Computed values

ZrO2:Ba (Pca2₁, 6.25% cation-site substitution, 3.12% of O sites vacant for charge balance), (001) film at -2% biaxial strain, one quasi-random Zr30Ba2O62 cell, single domain, axis 1 the long one and 3 along the polarization as counted from fluorite by GGA-PBEsol (remark: not checked against measurements) → piezoelectric coefficient e31 -0.82 C/m², piezoelectric coefficient e32 -2.22 C/m², piezoelectric coefficient e15 -0.10 C/m², piezoelectric coefficient e24 0.65 C/m²
Rh(111) with 25% of its top-layer atoms replaced by W by RPBE (remark: the added element's arrangement is assumed) → work function φ 4.99 eV
gas-phase reaction Ru(EtCp)Et(CO)2 → Ru(EtCp)Et(CO) + CO by ωB97M(2)//PBE0-D3(BJ) (remark: this method missed its lab check) → enthalpy of bond dissociation at 298 K 142.9 kJ/mol
Σ = 25 (430) symmetric tilt boundary with a [001] tilt axis in fcc Cu by RPBE (remark: not checked against measurements; may depend on the cell's size) → work of separation 2.22 J/m^2
β-Si3N4(0001) with 6.0 OH and 6.0 NH per nm², etch step (*N)2(*NH)SiF + HF(g) + H2O(g) → (*N)(*NH)SiF2 + *NH + H2O(g) (HF breaking the Si-N back bond (to *N), with H2O as the proton's relay), 1.50 nm² cell by RPBE//r²SCAN+rVV10 (remark: r2SCAN+rVV10 missed its lab check on barriers; the surface is metastable, as it has a lower form) → intrinsic barrier from the adsorbed state 1.56 eV, E_TS relative to the separated reactants 1.02 eV, reverse barrier from the adsorbed products 0.50 eV
atomic H adsorbate on the Ir(111) slab, 1.7 H atoms/nm², most stable site by BEEF-vdW on rescaled rev-vdW-DF2 geometries (remark: the same calculation in rev-vdW-DF2 missed its lab check on pure metals) → E_ad of H with μ_H = ½ E(H2) (gas-phase molecule, E_ad < 0 exothermic) -0.31 eV
Ag on Ta's site in amorphous TaC, mean over sites by PBEsol on r²SCAN geometries (remark: not checked against measurements; a learned potential made the glass; some hops differ from the host atom's; other atoms move most in some hops; some hops don't start from their lowest state; only 2 sites gave a value; sites were chosen for an easy hop of the host's atom) → activation energy of the vacancy hop relative to that of Ta itself (difference in barriers minus vacancy binding) -1.13 eV
HF-aided aqueous reaction of water with the SiO2 model cluster Si(OH)3-OSi(OH)3 that breaks the Si–O bond, 3 further explicit waters, etchant at 1 mol/L, associative path by LC-ωPBE-D3(BJ)/SMD//B3LYP-D4 (remark: this method missed its lab check) → ΔG‡(25 °C, largest rise from reactants or any earlier minimum) 87.2 kJ/mol, log10(k_Eyring/s⁻¹) per bond at 25 °C with 1 mol/L etchant -2.5
amorphous multicomponent oxide with In, Ga and Zn cations in a mole ratio of 2:1:2, Zn atom (bonded to 4 O at 1.90 to 2.08 Å) (the higher in coupling of 2 such), defect-free, quenched sample 4 by r²SCAN (remark: such values missed their lab check; a learned potential made the glass) → ⁶⁷Zn quadrupole coupling C_Q (eQV_zz/h) 18.4 MHz, η (EFG) 0.72
Ru(C11H16N)2 in solid form, molecular crystal, space group P21212, 2 formula units per primitive cell, hypothetical packing copied from the Fe analogue by r²SCAN-D4//rev-vdW-DF2 (remark: the same calculation in rev-vdW-DF2 missed its lab check on differences between like compounds) → static energy of sublimation ΔE_sub, phonons and molecular vibrations excluded 116.1 kJ/mol, ΔH_sub(298 K) estimated as ΔE_static − 2RT 111.1 kJ/mol, D4 dispersion correction to the static sublimation energy 82.6 kJ/mol
reaction SnF(OH)3⁺(g) → Sn(OH)3(g) + F⁺(g) by ωB97M-V//ωB97X-D3(BJ) (remark: not checked against measurements) → ΔE of dissociation at 0 K 11.14 eV
the gas-phase reaction SnF4(AsH3) → SnF4 + AsH3 by PBE0-D3(BJ) → Sn-As bond length to the leaving ligand in the reactant 2.819 Å, total Wiberg-Mayer bond order to the leaving ligand 0.42, relaxed bond force constant k_relaxed for the bond that dissociates 46 N/m, Bader charge of the leaving ligand in the reactant 0.23 e, unrelaxed electronic dissociation energy 89 kJ/mol
gas-phase reaction TiBr(NMe2)3 → TiBr(NMe2)2 + NMe2 by ωB97M-V//PBE0-D3(BJ) (remark: not checked against measurements; unsure, as CCSD(T) disagrees) → enthalpy of bond dissociation at 298 K 314.7 kJ/mol, Gibbs free energy of reaction at 298 K and 1 bar 252 kJ/mol, Gibbs free energy of reaction at 500 K and 1 bar 209 kJ/mol, Gibbs free energy of reaction at 700 K and 1 bar 167 kJ/mol
Si(100)-(2×1), with one NH2 and one H on each dimer, and every NH2 on the same side of the row, surface Si atom (bonded to 3 Si, and to C of the adsorbate; 1.7 Å below the adsorbate-free surface's top heavy atom) beside reacted CO (turned into CH2NO (with NH2 from the slab, on Si)), coverage 0.85 per nm² by r²SCAN on r²SCAN+rVV10 geometries (remark: other products may be lower) → atoms-in-molecules (AIM) charge on Si in the ground state 0.54 e, final-state Bader charge of Si, including the core-hole charge -0.76 e
Si3Ge (P-4m2) at a substitutional As doping level of 1.5×10²¹/cm³ (12.5% of Ge positions), ordered alloy, periodic array of neutral dopants, at the undoped r2SCAN lattice by r²SCAN (remark: not checked against measurements; rough, as the carriers share unlike valleys) → ⟨Δa/a⟩ expected on full cell relaxation -0.105 %, Δc/c upon cell relaxation 0.008 %, lattice strain perpendicular to the c axis upon cell relaxation -0.162 %, relative change in lattice parameter per unit dopant concentration -0.70 Å3, calculated ΔE_g from dopant-induced strain only -0.016 eV
monoclinic ZrO2, C_{i} defect, charge +3, spin 1/2, about C1 symmetry, nucleus: O with 1 C at 1.35 Å and 3 Zr at 2.25 to 2.43 Å, 1.35 Å from the atom with the most spin by HSE (remark: this charge is never the stable one) → ¹⁷O A-tensor eigenvalue of smallest magnitude -8.70 MHz, intermediate-magnitude principal value of the ¹⁷O hyperfine tensor -9.78 MHz, largest-magnitude principal value of the ¹⁷O hyperfine tensor -60.3 MHz, core spin-polarisation contribution to A_iso(¹⁷O) 12.3 MHz
gas-phase dissociation SiH2MeCl → SiH2Cl + CH3 by B2GP-PLYP-D3(BJ)//ωB97X-D3(BJ) (remark: not checked against measurements) → bond dissociation energy (BDE) at 0 K 3.80 eV
aqueous Si–N bond cleavage in SiF3-NHSiH3 (Si3N4 cluster model) by H2O with the assistance of H2SO4, 3 further explicit waters, etchant at 1 mol/L, its parts already together, associative path by ωB97M-V/SMD//B3LYP-D4 (remark: this method missed its lab check; rough, as its top isn't a saddle; ωB97M-V's Si-N barriers are far below those from measured etch rates) → ΔG‡(25 °C, largest rise from reactants or any earlier minimum) 49.7 kJ/mol, log10 of the pseudo-first-order Eyring rate constant per bond in s⁻¹ at 25 °C and 1 mol/L preassociated etchant 4.1
SiCl adsorbed on Ru/Si-terminated CsCl-type RuSi(110), 0.97 nm² cell by optB88-vdW//rev-vdW-DF2 (remark: not checked against measurements) → average formation energy ΔE_form per adsorbed species at 9.3 adsorbates/nm², with gaseous SiH4, HCl and H2 as references -1.15 eV, average formation energy ΔE_form per adsorbed species at 10.3 adsorbates/nm², with gaseous SiH4, HCl and H2 as references -0.98 eV
aqueous reaction CH3C(O)OOH + H15FSi10 (SMILES F[SiH]1[SiH]2[SiH2][SiH]3[SiH2][SiH]([SiH2]2)[SiH2][SiH]1[SiH2]3) → CH3COOH + H15FOSi10 (SMILES F[SiH]1O[SiH]2[SiH2][SiH]3[SiH2][SiH]([SiH2]2)[SiH2][SiH]1[SiH2]3), undissociated molecules at 1 mol/L in pure water, no explicit solvent by ωB97M-V/SMD//B3LYP-D4 (remark: checked against only a few measurements) → G(products) − G(reactants) at 25 °C -503.6 kJ/mol, electronic reaction energy ΔE -509.7 kJ/mol
bare TiN(100), MoOCl4 adsorbed on a full inhibitor layer of acetylacetone (enol) (bound by Hacac → C5H7O2* + ½ H2; 3.4 per nm²), less one molecule per cell,, 1.78 nm² cell by rev-vdW-DF2//r²SCAN+rVV10 (remark: not checked against measurements; its electronic state is in doubt) → energy of molecular adsorption, with negative values meaning bound -2.46 eV
two-atom system of uncharged Mg and Au in free space, lowest electronic state found by scalar-relativistic r²SCAN → energy separation of the two lowest-lying electronic configurations found at an internuclear distance of 0.25 Å 0.06 eV, energy separation of the two lowest-lying electronic configurations found at an internuclear distance of 0.3 Å 0.82 eV, energy separation of the two lowest-lying electronic configurations found at an internuclear distance of 0.35 Å 0.51 eV, energy separation of the two lowest-lying electronic configurations found at an internuclear distance of 0.4 Å 0.05 eV, energy separation of the two lowest-lying electronic configurations found at an internuclear distance of 0.45 Å 0.10 eV, energy separation of the two lowest-lying electronic configurations found at an internuclear distance of 0.6 Å 0.47 eV
clean Ru(10-10), butanethiol adsorbed, 0.92 nm² cell by r²SCAN+rVV10 (remark: r2SCAN+rVV10's magnetism here may be an artefact) → adsorption-induced change in cell dipole moment, positive with the positive end outward 0.65 e Å, ΔΦ -1.29 eV, zero-point energy correction to the adsorption energy -0.01 eV, entropy change on adsorption (harmonic approximation, 250 °C, 1 bar) -195 J/(mol K)
two-atom system of uncharged K and W in free space, lowest electronic state found by scalar-relativistic r²SCAN → HOMO level at 0.3 Å separation -5.86 eV, HOMO level at 0.35 Å separation -5.62 eV, HOMO level at 0.4 Å separation -5.27 eV, HOMO level at 0.45 Å separation -5.23 eV, HOMO level at 0.5 Å separation -5.34 eV, HOMO level at 0.6 Å separation -5.72 eV
YZnSn2 (space group P4/nmm), r2SCAN structure by r²SCAN+SOC → areal ballistic conductance for transport normal to the (001) plane 0.349 ×10¹⁵ S/m², areal ballistic conductance for transport normal to the (100) plane 0.518 ×10¹⁵ S/m², areal ballistic conductance for transport normal to the (110) plane 0.479 ×10¹⁵ S/m², areal ballistic conductance for transport normal to the (101) plane 0.499 ×10¹⁵ S/m², areal ballistic conductance for transport normal to the (111) plane 0.471 ×10¹⁵ S/m²
amorphous InGaZnO4 with 6.9 OH per nm², B atom (bonded to 3 Cl, and to O of the surface) of intact adsorbed BCl3, coverage 0.86 per nm² by r²SCAN ΔSCF on r²SCAN+rVV10 geometries (remark: its lab check passed, but had no case like this; one small patch, and a learned potential made the glass; the surface is metastable, as it has a lower form; a bond of the surface opens) → B 1s XPS binding energy referred to the vacuum level of the surface before adsorption and calibrated to a single measured peak 197.50 eV
Ge (space group No. 227), ordered alloy with Ti substituting for 1 of 16 Ge atoms, neutral Ge15Ti cell of symmetry F-43m by GGA-PBEsol → mean lattice parameter ⟨a⟩ (host-cell basis) 5.704 Å
Si dangling bond (backed by three O) near the interface of nitrided SiO2 on Si0.75Ge0.25(110) strained to Si, 6.1 Å into the amorphous SiO2 from interface 1 by r²SCAN (remark: one site in one model; one charge is only metastable; a lower electronic state wasn't relaxed; the same calculation in HSE06 missed its lab check) → Fermi level position above the Si0.75Ge0.25 VBM where the stable charge state changes between 0 and -1 1.38 eV
gaseous isopropoxodimethylaluminium dimer ([AlMe2(OiPr)]2), Al atom (bonded to 2 O and 2 C; one of 2 alike), isolated molecule by HSE06 ΔSCF on r²SCAN+rVV10 geometries (remark: its lab check passed, but lacked some of these elements) → Al 2p3/2 XPS peak shift in binding energy, referenced to Al with 3 bonded Cl neighbours in AlCl3 vapour -3.86 eV
AlN, Cl_{N} defect, charge +1, spin 1/2, about Cs symmetry, nucleus: Al with 3 N at 1.85 to 1.87 Å, 1 Cl at 2.46 Å and 2 Al at 2.59 to 2.60 Å, with the most spin by DD-PBE0 on HSE06 geometries → ²⁷Al C_Q 10.8 MHz, net unpaired spin inside the atomic Voronoi polyhedron 0.312 electrons
slab model of the monoclinic HfO2 (-111) surface (P21/c, free-standing, 6 cation layers), bare, doped with 2 Nd for Hf and 1 O vacancy per 44 Å² cell, dopants in the outermost cation layer by one-shot HSE06 on r²SCAN+rVV10 orbitals and geometries (remark: not checked against measurements; the k-mesh can miss a band edge; 4f levels left out) → ionisation potential of the dopant-side surface 6.19 eV, ionization energy I of the face farther from the dopants 7.60 eV, electron affinity (EA) at the face closest to the dopants 1.36 eV, electron affinity χ on the far side of the film 2.78 eV, calculated band gap (counting any surface states) 4.82 eV
dissociative electron attachment to gas-phase Mn(OH)2 forming OH⁻ and Mn(OH) by CCSD(T)//ωB97X-D3(BJ) (remark: not checked against measurements) → thermochemical threshold at 0 K 2.65 eV